Simulation summary

Task: estimate the r2SCAN + spin-orbit coupling result for HoBi₂O₄Cl (P4/mmm, no. 123).
Answer: 900 K conductivity-to-relaxation-time ratio (undoped) 0.00017 ×10¹⁸ per Ω m s